Calculated properties

Task: estimate the rev-vdW-DF2 result for ScCl3 adsorbed on Sc/Si-terminated ScSi(010) (axes c < a < b).
Answer: shortest bond from adsorbate Sc to surface Si 2.60 Å, shortest bond from adsorbate Sc to surface Sc 3.21 Å, shortest bond from adsorbate Cl to surface Sc 2.53 Å and longest Sc-Cl bond length within the adsorbate 2.46 Å

Task: estimate the RPBE//rev-vdW-DF2 result for the reaction Rh(acac)3* → Rh(CH3C(O)CHC(CH2)O)(acac)2* + H* on Rh(211) precovered with 10.1 H per nm² (1.78 nm² cell, acac: acetylacetonate).
Answer: energy of the transition state less that on the clean surface, both relative to the gas 0.39 eV